Task: estimate the PBEsol+SOC result for full-Heusler MnCo₂Ge (biaxial ε∥ = -3%, (001) plane).
Answer: largest atomic spin magnetic moment 2.965 μB and maximum absolute site-resolved orbital moment m_orb 0.026 μB
In experiments on unstrained MnCo2Ge (Fm-3m), the ordered moment is 3.61 μB (for Mn, spin moment, neutron scattering).

Q: What does r2SCAN meta-GGA give for InGaB2As4 in P1 (+1.5% biaxial strain in the (001) plane, other dimensions held)?
A: The E_strained − E_unstrained is 5.519 meV/atom and the mean in-plane stress (negative in compression) is 3.023 GPa.